Simulation summary

PBEsol predicts that the cadmium zinc oxide CdZn2O3 (space group P6_3mc, No. 186) has a lowest Γ-point phonon frequency excluding acoustic modes (imaginary reported as negative) of 28.13 cm^-1.
MS0 predicts that TiRhCu2Al8 (space group P422) (remark: doubtful: it includes the strain energy of another functional's geometry) has an E_form of -0.3 eV atom⁻¹.
HSE06 predicts that Sr2HfO4 (space group Pbam) (-3% biaxial strain in the (001) plane) (remark: without LO-TO splitting) has a highest-frequency Γ mode without LO–TO splitting of 677 cm^-1.
PBEsol gives the W-Ir-Al compound WIr5Al4 (space group P4/mmm, No. 123) an electronic DOS in a window of about ±0.2 eV centered on the Fermi energy of 0.280 states/eV per atom, a Hill shear modulus of 133.3 GPa, a Young's modulus (Voigt–Reuss–Hill average) of 342.3 GPa, an elastic stiffness coefficient c11 of 494.6 GPa, an elastic stiffness coefficient c12 of 130.3 GPa and an elastic stiffness coefficient c13 of 213.4 GPa.
DD-r²SCANH gives YScV2O8 (space group I-4) (+1.5% biaxial strain in the (001) plane) a calculated energy band gap of 4.6 eV.
r2SCAN gives half-Heusler CoTiAs (space group F-43m, No. 216) (external pressure of 4 GPa) (remark: without LO-TO splitting) a highest-frequency Γ mode without LO–TO splitting of 303 cm^-1.
r2SCAN gives the cesium lead zinc selenide Cs2PbZn2Se4 (space group C2/m, No. 12) a reciprocal of the direction-averaged inverse hole effective mass of 1.069 m_0, a Hill shear modulus of 15.82 GPa, a Young's modulus (Voigt–Reuss–Hill average) of 39.66 GPa, a ν (Hill average) of 0.254 and a longitudinal wave velocity of the polycrystalline aggregate of 2.961 km/s.
r2SCAN gives K4Br2IClF4 (space group Amm2, No. 38) a volume of 24 Å³/atom.
r2SCAN gives KClF2 (space group P6_3/mmc, No. 194) a volume of 23 Å³/atom.
r2SCAN predicts that the lanthanum scandium oxide LaScO3 (space group R-3, No. 148) has an E_form of -3.7 eV atom⁻¹.
r2SCAN gives Ba2La4SO7 (space group R3m) (+4.5% biaxial strain in the (0001) plane) a volume of 23 Å³/atom.
PET-OMat-S (machine-learned potential) gives the Ti-In compound Ti2In (space group Cmcm, No. 63) (-0.75% biaxial strain parallel to (001)) (remark: without LO-TO splitting) a highest-frequency Γ mode without LO–TO splitting of 264 cm^-1.
PBEsol predicts that Mg2Ca2AsS2Cl (space group Imm2, No. 44) has a lowest Γ-point phonon frequency excluding acoustic modes (imaginary reported as negative) of -52.07 cm^-1, a mean clamped-ion dielectric constant of 6.182 and a static refractive index n(0) averaged over directions of 2.486.
HSE12+SOC gives the barium strontium bismuth oxide BaSr3Bi2O (space group Immm, No. 71) a calculated energy band gap of 1.0 eV.
EAM (force field) predicts that the Ta-Pt compound TaPt8 (space group I4/mmm, No. 139) (+0.8% strain applied along the [100] axis) has a volume of 15 Å³/atom.
HSE12+SOC gives the Ca-Zn-Bi compound CaZnBi (space group I4/mmm, No. 139) a volume of 26 Å³/atom.